Calculated properties

At the HSE06 on r2SCAN geometries level, an O atom (neighbours Ga at 1.83 Å (which has 4 O), In at 2.09 Å (5 O), In at 2.23 Å (6 O); 2.51 Å from the defect) at an O vacancy holding two H (charge +1; as H2; the missing O was bonded to 4 Ga; nearest metals Ga at 1.9 Å, Ga at 2.2 Å, Ga at 2.3 Å, Ga at 2.3 Å and Ga at 3.3 Å) in amorphous In-Ga-O with In:Ga = 1:2 (remark: a learned potential made the glass; this form is never the stable one in HSE06) shows a Ns↑ − Ns↓ in the atom's PAW sphere of 0.006 electrons and an atomic p spin population (PAW sphere) of 0.038 electrons.